Calculated properties

formula	space group	case	experiment	method	remark	result
K2CdAsH	P2_1/m, monoclinic	-	-	DFT-HSE06	-	calculated largest eigenvalue gap in the neighborhood of the Fermi level 1.774 eV; calculated E_LUMO − E_HOMO 1.774 eV
Sc6GaN7	I4/mmm	C substituting for N (site 1 of 4), 2.86% C	-	DFT-HSE06	doubtful: the cells may differ in a second way, such as a distortion that only some of them made, so their differences needn't come from the stated change	calculated largest eigenvalue gap in the neighborhood of the Fermi level 0.782 eV
WMoSSe3	R3m, rhombohedral	-	-	HSE06+D3(BJ)	-	calculated largest eigenvalue gap in the neighborhood of the Fermi level 1.034 eV; calculated E_LUMO − E_HOMO 1.034 eV
Fr2PtH4	I4/mmm	neutral H vacancy, 28-atom cell	-	DFT-r2SCAN	-	calculated largest eigenvalue gap in the neighborhood of the Fermi level 1.482 eV; calculated E_LUMO − E_HOMO 0.841 eV
CuSnAsS4	Imma, orthorhombic	neutral vacancy on the tin sublattice, 28-atom cell	-	DFT-r2SCAN	-	calculated largest eigenvalue gap in the neighborhood of the Fermi level 0.349 eV; calculated E_LUMO − E_HOMO 0.000 eV
Cs2GeP2	Ibam	neutral P vacancy, 30-atom cell	-	HISS	-	calculated largest eigenvalue gap in the neighborhood of the Fermi level 1.060 eV; calculated E_LUMO − E_HOMO 1.060 eV; cell spin magnetic moment 1 Bohr magnetons; max. atomic spin moment ms 0.177 Bohr magnetons
In2Al4PAs5	Cm, monoclinic	substitutional silicon on the arsenic site (site 3 of 5), 1 in 15	-	DFT-PBEsol	-	calculated largest eigenvalue gap in the neighborhood of the Fermi level 0.984 eV; calculated E_LUMO − E_HOMO 0.000 eV
MgPb2S2Se	I4/mmm, tetragonal	-	-	M11	-	calculated largest eigenvalue gap in the neighborhood of the Fermi level 5.897 eV; calculated E_LUMO − E_HOMO 5.897 eV
HfSn2S2Se4	-	neutral vacancy on the sulfur sublattice in a sheet, 27-atom cell	-	HISS	-	calculated largest eigenvalue gap in the neighborhood of the Fermi level 1.402 eV; calculated E_LUMO − E_HOMO 1.402 eV
KAs4O6Br	P6/mmm, hexagonal	neutral copper interstitial, 36-atom cell	-	DFT-HSE06	doubtful: a missing or small moment may come from starting with too little spin, or none	calculated largest eigenvalue gap in the neighborhood of the Fermi level 2.916 eV; calculated E_LUMO − E_HOMO 0.000 eV
CaNi2P2O8	R-3, rhombohedral	neutral vacancy on the calcium sublattice, 52-atom cell	-	DFT-HSE06	-	calculated largest eigenvalue gap in the neighborhood of the Fermi level 3.338 eV; calculated E_LUMO − E_HOMO 0.405 eV; cell spin magnetic moment 2 Bohr magnetons; max. atomic spin moment ms 1.782 Bohr magnetons
w-indium nitride	-	substitutional manganese on the indium site, 4.17% Mn	undoped InN (P63mc): band gap = 0.7 eV (approximate)	DFT-r2SCAN	doubtful: the moment doesn't fit the electron count, so bands are partly filled on this k-mesh	calculated largest eigenvalue gap in the neighborhood of the Fermi level 0.289 eV; calculated E_LUMO − E_HOMO 0.000 eV